Computed values

At the ωB97M-V/SMD//B3LYP-D4 level, the second intermediate in the aqueous cleavage of the Si-N bond of Si(NH2)(OH)2-N(SiH3)2 (a cluster model of silicon nitride) by HO2⁻ (keeping its O-O bond) (3 further explicit waters, etchant at 1 mol/L, associative path; at this point: adduct) shows a Wiberg index of the scissile Si–N bond to the leaving group of 0.59, a charge of the central Si in Knizia's intrinsic atomic orbital scheme of 1.81 e and a q_IAO(leaving N) of -1.33 e.